Calculated properties

aqueous conversion of [Cu(C6H8N3O2)(H2O)4]⁺ (octahedral, doublet, ligand bound by 1 amine N and 1 ring N, protonated at ring N) to [Cu(C6H8N3O2)(H2O)3]⁺ (square pyramidal, doublet, ligand bound by 1 amine N and 1 ring N, protonated at ring N), balanced by liquid water; ligand, in any protonation state: L-histidinate; ωB97M-V/SMD//B3LYP-D4 with no outer waters (remark: not checked against measurements); standard Gibbs free energy change at 25 °C: 5.3 kJ/mol
TaCp2N adsorbed on N-terminated ε-TaN(10-11); rev-vdW-DF2 (remark: an adsorbate's ring lies on the surface, and has nearly left its metal); Bader charge on the adsorbate (net): -1.34 e; ΔΦ upon adsorption (1 adsorbate per 1.96 nm²): -0.52 eV; highest-frequency harmonic mode of the adsorbate: 3149 cm⁻¹
unmodified iridium (111), ordered monolayer of the amine C4H11N (R-NH2 → RNH2*, R = butyl), packing density 4.49 molecules/nm², 2 per supercell; BEEF-vdW on rev-vdW-DF2 geometries (remark: not checked against measurements; a thicker slab probably binds a little more strongly); energy of reaction per attached molecule starting from the unfunctionalised substrate and the gas (negative if downhill): -0.88 eV
bare GaN(10-10), ordered monolayer of the thiol C12H23F3S (R-SH → RS* + H*, R = 12,12,12-trifluorododecyl, H* on a surface anion), 4.06 molecules per nm², 2 per cell; rev-vdW-DF2 (remark: this kind of calculation missed its lab check; such changes were mostly too negative); ΔΦ (vacuum level shift, no band bending): 0.73 eV
Si-N bond cleavage in SiF$_3$-N(SiH$_3$)$_2$ (silicon nitride cluster model) by CH3COOH in water, associative pathway, 3 additional explicit waters, etchant concentration 1 mol/L; r2SCAN-D4/SMD//B3LYP-D4 (remark: this method missed its lab check; the change with temperature is unreliable; another of the molecules may react from a side branch more easily; ωB97M-V's Si-N barriers are far below those from measured etch rates); log10 k (Eyring, per bond, k in s⁻¹, 80 °C, 1 M etchant): 5.8
Si, B$_{Si}$–Ga$_{Si}$ complex, overall spin moment 0 μB when the defect charge is 0, 1 μB when it is -1; HISS (remark: the spin is unsure; such values missed their lab check); vertical PL energy, conduction band electron captured by the defect at q = 0: 0.52 eV; optical ionization energy (vertical) for electron detrapping from charge -1: 1.33 eV; E$_{em}$^vert (h⁺ capture, initial q = -1): 0.09 eV; optical ionization energy (vertical) for hole detrapping from charge 0: 0.90 eV
amorphous Ga-Zn oxide (Ga:Zn = 2:1), Zn atom (bonded to 4 O; to 5 O without the defect; 2.46 Å from the defect) at an O vacancy holding two H (charge +2; as one H on metal and a hydroxyl; the missing O was bonded to 2 Ga and 2 Zn; nearest metals Ga at 1.7 Å, Ga at 2.3 Å, Zn at 2.4 Å, Zn at 2.5 Å and Ga at 3.5 Å); LAK on r2SCAN geometries (remark: such values missed their lab check; a learned potential made the glass); ⁶⁷Zn NQCC (C_Q): 13.7 MHz
one Ar atom on free-standing graphene with a four-atom hole (one C and its three neighbours); transition-state theory on rev-vdW-DF2 on r2SCAN+rVV10 geometries (remark: not checked against measurements; assumes that the spin changes freely; rough, by a factor of ten or more; no tunnelling); log₁₀ of the per-pore translocation rate in s⁻¹ from gas at 25 °C and 1 bar: -80.6; log₁₀ of the per-pore translocation rate in s⁻¹ from gas at 400 °C and 1 bar: -32.6
4H-SiC (No. 186), Ir$_{Si}$, 4H polytype, charge 0, spin 1/2, on the hexagonal site of Si, about Cs symmetry, nucleus: C with 4 Si at 1.87 to 1.88 Å, 4.79 Å from the atom with the most spin; r2SCAN on HSE06 geometries (remark: in a test radical the isotropic part was over 25% off the all-electron value); A$_{iso}$(¹³C): 11.7 MHz; axial component b of the carbon-13 hyperfine tensor (A∥ = a + 2b): 1.30 MHz
baddeleyite (ZrO$_2$), Ta$_{i}$; r2SCAN with HSE06 band edges (remark: a lower state may be missing; spin-orbit coupling matters here, and is left out; less sure for a partly filled d or f shell; a charge may not be stable; the host's gap may be too narrow); double donor level (+2/+1) above E$_v$: 4.00 eV; double donor level (+2/+1) below E$_c$: 1.21 eV; donor level (+1/0) above E$_v$: 4.17 eV; donor level (+1/0) below E$_c$: 1.04 eV
Ta diffusion along the Rh(111)/O-terminated α-quartz SiO$_2$(0001) coincidence interface, periodic interface cell with 13:4 surface cells, 13.9° between the lattices, SiO$_2$ strain -1.5% × -1.5%; r²SCAN (remark: this method missed its lab check; an idealized interface; metastable, as the host can rebuild around the defect); activation energy for migration of the Ta interstitial or interstitialcy along [$\bar{1}$01]: 2.07 eV; activation energy for migration of the Ta interstitial or interstitialcy along [1$\bar{2}$1]: 2.07 eV
adsorbate-free β-Ga$_2$O$_3$(010), surface Ga atom (bonded to 3 O, and to Cl of the adsorbate; 0.1 Å below the adsorbate-free surface's top heavy atom; one of 4 alike) beside reacted SiCl4 (split into Cl2Si (on O) and 2 × Cl (on Ga)), adsorbed at a surface density of 0.73 × 10¹⁴ per cm²; r2SCAN on r2SCAN+rVV10 geometries (remark: the surface is metastable, as it has a lower form; other products may be lower); Ga Bader charge (ground state): 1.83 e; q$_{Bader}$(Ga) with the core hole (hole charge included): 2.19 e; spread of initial-state Ga 2p3/2 binding-energy shifts over like sites (maximum minus minimum): 0.84 eV
H$_2$O$_2$-induced oxidation in water of the Ga–P linkage in a Ga(OH)$_2$(H$_2$O)–PH$_2$ cluster representing GaP, with 6 extra water molecules treated explicitly, 1 mol L⁻¹ etchant, oxidation via a multistep mechanism; LC-ωPBE-D3(BJ)/SMD//B3LYP-D4 (remark: this method missed its lab check; the change with temperature is unreliable; the metal has fewer neighbors than in many solids, so may react far more easily than its film; the metal may hold too few waters; ωB97M-V's barriers on metals are below measured ones); log10 k (Eyring, per bond, k in s⁻¹, 80 °C, 1 M etchant): -5.0
α-Al$_2$O$_3$ (No. 167), C$_{O}$–Mg$_{Al}$ complex, charge 0, spin 1/2, about C1 symmetry, nucleus: Al with 5 O at 1.87 to 1.98 Å and 1 C at 1.94 Å, 1.94 Å from the atom with the most spin; PBEsol on HSE06 geometries; ²⁷Al C$_Q$: -12.0 MHz; local spin population from Voronoi analysis: 0.002 electrons
silanol-terminated SiO$_2$ (α-cristobalite, (101) face) with 4.9 single ≡Si–OH sites per nm², O atom (in C4H13N2O3Si; bonded to 2 O) of the adsorbed product of the step O-SiH(NMe2)2* + O3 → O-Si(NMe2)2(OOOH)* (earlier: SiH(NMe2)3 binds at O-H and loses NMe2 as HNMe2), adsorbed at a surface density of 0.61 × 10¹⁴ per cm²; r2SCAN ΔSCF on r2SCAN+rVV10 geometries (remark: its lab check passed, but had no case like this; the product may have lower forms; less sure, as electrons probably drifted into a level that the hole pulls down); E$_B$(O 1s) (adsorbate-free surface E$_{vac}$ = 0, calibrated to one experimental line): 540.63 eV; O 1s BE shift from the substrate signal: 2.65 eV; ΔBE_final(O 1s) vs. substrate peak: -0.67 eV
Cl atom loss from gaseous GeCl$_3$(O$_2$CH) upon electron attachment, with rearrangement of the GeCl$_2$(O$_2$CH)⁻ fragment; CCSD(T)//ωB97X-D3(BJ) (remark: not checked against measurements); thermochemical threshold E$_{th}$(0 K): -0.09 eV
hexagonal TaSi$_2$ (No. 180), diffusion of interstitial P, P replacing Si by kick-out, maximum-energy transition state for migration along [001], coordination of P: 4 Si + 5 Ta, host Si shifted off lattice sites; r²SCAN; net Bader charge of phosphorus: -1.23 e; Bader atomic volume of phosphorus: 16.0 Å³
amorphous oxide of In and Zn in the atomic ratio 2:1, In atom (bonded to 5 O; 3.95 Å from the defect) at an O vacancy holding one H (charge +1; as H on metal; the missing O was bonded to 3 In and 1 Zn; nearest metals Zn at 2.0 Å, In at 2.1 Å, In at 2.2 Å, In at 2.8 Å and In at 3.5 Å); r²SCAN (remark: not checked against measurements; a learned potential made the glass; without the cell's charged background, about 0.2 eV higher per unit of positive charge; with the core hole its sign may differ); initial-state chemical shift of the In 1s binding energy from its mean in the defect-free film: -0.29 eV; initial-state ΔBE(In 1s) vs. the same atom without the defect: -0.03 eV
reconstructed clean C54-TiSi$_2$(001) after adsorption of 5.1 F per nm², reaction F(g) → F(surface), surface unit cell of 1.57 nm²; rev-vdW-DF2//r2SCAN+rVV10 (remark: not checked against measurements; a rebuilt layer, which a real surface needn't reach); integral reaction energy at this coverage, averaged from zero coverage: -5.62 eV
AlN, Zr$_{Al}$–H$_{i}$ complex, charge +1, spin 1/2, about Cs symmetry, nucleus: N with 3 Al at 1.90 to 1.92 Å and 1 Zr at 2.09 Å, 2.19 Å from the atom with the most spin; HSE06 (remark: this charge is never the stable one); nitrogen-14 hyperfine interaction tensor eigenvalue closest to zero: 3.64 MHz; ¹⁴N HFC principal value A$_{ii}$ (second largest in magnitude): 3.66 MHz; largest-magnitude principal value of the ¹⁴N hyperfine tensor: 12.6 MHz; core polarisation term of the ¹⁴N isotropic HFCC: -2.65 MHz
amorphous oxide of In and Ga in the atomic ratio 3:1, In atom (bonded to 6 O; 3.71 Å from the defect) at an O vacancy holding one H (charge +1; as H on metal; the missing O was bonded to 4 In; nearest metals In at 2.2 Å, In at 2.3 Å, In at 2.3 Å, In at 2.4 Å and In at 3.6 Å); r²SCAN (remark: not checked against measurements; a learned potential made the glass; without the cell's charged background, about 0.2 eV higher per unit of positive charge; with the core hole its sign may differ); initial-state chemical shift of the In 1s binding energy from its mean in the defect-free film: 0.07 eV; initial-state ΔBE(In 1s) vs. the same atom without the defect: -0.01 eV
bare Cu(110), ordered monolayer of the thiol C8H18S (R-SH → RS* + ½ H2, R = octyl), 4.46 molecules per nm², 2 per cell; BEEF-vdW on rev-vdW-DF2 geometries (remark: not checked against measurements; without the metal adatoms that real thiolates bind; a thicker slab binds a little more weakly); energy of reaction per attached molecule starting from the unfunctionalised substrate and the gas (negative if downhill): -1.52 eV
inward diffusion of N at the Si/Ti-terminated TiSi(210) surface, axes b < c < a, 1.0 N atoms/nm², from its most stable site on the surface to that up to 2.15 Å deep; rev-vdW-DF2 (remark: not checked against measurements; a lower route may have been missed); E$_a$ (overall, without ZPE): 1.12 eV; ZPE correction to E$_a$: -0.03 eV; rate prefactor ν at 300 °C: 9e+12 s⁻¹
layered Ruddlesden-Popper perovskite Ca$_5$Zr$_4$O$_{13}$, unstressed polar Cmc2₁ phase, ideal Ruddlesden-Popper axes with a ≤ b; PBEsol; unit-cell dimension a: 4.009 Å; b: 4.009 Å; unit-cell dimension c: 35.655 Å; cell volume divided by the number of formula units: 286.35 Å³